With HSE12, we obtain for monoclinic La$_{6}$As$_{2}$PSb$_{3}$ (space group #12) a density of states N(E) averaged over approximately E$_{F}$ ± 0.4 eV of 0.071 states/eV per atom.
With DFT-PBEsol, we obtain for monoclinic Ca$_{2}$Pd$_{2}$Ag (space group #12) a density of states N(E) averaged over approximately E$_{F}$ ± 0.4 eV of 0.347 states/eV per atom and a max. Γ phonon freq. (computed cell) of 219.7 cm^-1.
Calculations on tetragonal CdFeSn (space group #129) with DFT-HSE06 yield a density of states N(E) averaged over approximately E$_{F}$ ± 0.4 eV of 0.323 states/eV per atom and a largest atomic spin magnetic moment of 3.134 Bohr magnetons.
Calculations on hexagonal CoPt$_{5}$Cu$_{6}$ (space group #189) with DFT-HSE06 yield a density of states N(E) averaged over approximately E$_{F}$ ± 0.4 eV of 0.319 states/eV per atom, a spin polarization near the Fermi level of -9.92 % and a largest atomic spin magnetic moment of 2.353 Bohr magnetons.
Calculations on tetragonal NiCoS$_{2}$ (space group #115) (under uniaxial strain of +0.5% in the [100] direction) with rVV10 yield a density of states N(E) averaged over approximately E$_{F}$ ± 0.4 eV of 1.011 states/eV per atom, a max. Γ phonon freq. (computed cell) of 320.6 cm^-1, a largest atomic spin magnetic moment of 1.311 Bohr magnetons, a strain energy per atom of 0.182 meV/atom and a uniaxial tensile stress (negative in compression) of 0.478 GPa.
With DFT-PBEsol, we obtain for monoclinic In$_{3}$Te$_{2}$S$_{2}$ (space group #12) a density of states N(E) averaged over approximately E$_{F}$ ± 0.4 eV of 0.249 states/eV per atom and a max. Γ phonon freq. (computed cell) of 221.0 cm^-1.
With DFT-r2SCAN, we obtain for HfMoZrCN2 (space group Cmcm) a density of states N(E) averaged over approximately E$_{F}$ ± 0.4 eV of 0.534 states/eV per atom and a max. Γ phonon freq. (computed cell) of 638.1 cm^-1.
With HSEsol, we obtain for tetragonal LaFeMoC$_{2}$ (space group #119) a density of states N(E) averaged over approximately E$_{F}$ ± 0.4 eV of 0.352 states/eV per atom and an enthalpy of mixing ΔH$_{mix}$ from the I4/mmm end members LaFe$_{2}$C$_{2}$ and LaMo$_{2}$C$_{2}$ of 63.46 meV/atom.
With HISS, we obtain for monoclinic Y3LuSb2Te2 (space group #8) a density of states N(E) averaged over approximately E$_{F}$ ± 0.4 eV of 0.341 states/eV per atom and an enthalpy of mixing ΔH$_{mix}$ from the R$\bar{3}$m end members Y$_{2}$SbTe and Lu$_{2}$SbTe of -0.276 meV/atom.
Calculations on trigonal VZr$_{2}$S$_{6}$ (space group #162) with r2SCAN+D3(BJ) yield a density of states N(E) averaged over approximately E$_{F}$ ± 0.4 eV of 0.354 states/eV per atom, a spin polarization near the Fermi level of 85.47 % and a largest atomic spin magnetic moment of 1.167 Bohr magnetons.
Calculations on trigonal TiRe$_{3}$S$_{5}$Te$_{3}$ (space group #156) with HSEsol+SOC yield a density of states N(E) averaged over approximately E$_{F}$ ± 0.4 eV of 0.507 states/eV per atom.
Calculations on tetragonal TaNbCo$_{6}$Al$_{4}$ (space group #139) with mBEEF yield a density of states N(E) averaged over approximately E$_{F}$ ± 0.4 eV of 0.494 states/eV per atom.
Calculations on orthorhombic Mn$_{4}$Zn$_{3}$GaGe$_{4}$ (space group #38) with DFT-PBEsol yield a density of states N(E) averaged over approximately E$_{F}$ ± 0.4 eV of 0.447 states/eV per atom, a spin polarization near the Fermi level of -21.71 % and a largest atomic spin magnetic moment of 2.099 Bohr magnetons.
With AM05, we obtain for monoclinic Cr$_{5}$Cu (space group #10) a density of states N(E) averaged over approximately E$_{F}$ ± 0.4 eV of 1.000 states/eV per atom.
With DFT (LDA), we obtain for LaPd2Au2Ag (space group Imm2) a density of states N(E) averaged over approximately E$_{F}$ ± 0.4 eV of 0.261 states/eV per atom.
Calculations on tetragonal Ca$_{3}$W$_{2}$N$_{6}$ (space group #139) (biaxially strained by -2.4% in the (001) plane) with DFT-PBEsol yield a density of states N(E) averaged over approximately E$_{F}$ ± 0.4 eV of 0.103 states/eV per atom, a strain energy per atom of 17.22 meV/atom and a mean in-plane normal stress in the tension-positive convention of -8.685 GPa.
With optB86b-vdW, we obtain for monoclinic Ti$_{6}$Al$_{3}$C$_{2}$N (space group #8) a density of states N(E) averaged over approximately E$_{F}$ ± 0.4 eV of 0.460 states/eV per atom.
With optB88-vdW, we obtain for L12 TiIr$_{3}$ a density of states N(E) averaged over approximately E$_{F}$ ± 0.4 eV of 0.755 states/eV per atom.
Calculations on orthorhombic TaNb$_{3}$Rh$_{4}$In$_{2}$ (space group #38) with r2SCAN+rVV10 yield a density of states N(E) averaged over approximately E$_{F}$ ± 0.4 eV of 0.773 states/eV per atom.
Calculations on monoclinic YCo$_{3}$NiSn (space group #10) with DFT-HSE06 yield a density of states N(E) averaged over approximately E$_{F}$ ± 0.4 eV of 0.331 states/eV per atom, a spin polarization near the Fermi level of -6.29 %, a max. Γ phonon freq. (computed cell) of 280.6 cm^-1, a largest atomic spin magnetic moment of 2.185 Bohr magnetons and an enthalpy of mixing ΔH$_{mix}$ from the Cmmm end members YNi$_{4}$Sn and YCo$_{4}$Sn of 2.019 meV/atom.
Calculations on trigonal Ge$_{4}$S$_{3}$Se$_{3}$Te$_{2}$ (space group #156) (same cell size and shape as Sn$_{4}$S$_{3}$Se$_{3}$Te$_{2}$) with rVV10 yield a density of states N(E) averaged over approximately E$_{F}$ ± 0.4 eV of 0.669 states/eV per atom.
With DFT-PBEsol, we obtain for monoclinic Ni$_{2}$CuAl$_{3}$ (space group #10) a density of states N(E) averaged over approximately E$_{F}$ ± 0.4 eV of 0.305 states/eV per atom.
With HISS, we obtain for orthorhombic YRu$_{2}$Si$_{2}$ (space group #69) a density of states N(E) averaged over approximately E$_{F}$ ± 0.4 eV of 0.319 states/eV per atom.
With revTPSS, we obtain for monoclinic Y$_{4}$Si$_{3}$Ge (space group #8) a density of states N(E) averaged over approximately E$_{F}$ ± 0.4 eV of 0.524 states/eV per atom.